Calculated properties

Crystal; System; Theory; E_vac − E_CBM [eV]
Cd3Zn2S5; (100)-cut slab, thickness ≈ 8 Å, indexed as {110} in the underlying cubic cell, Se substituted for the outermost S; r2SCAN meta-GGA; 3.84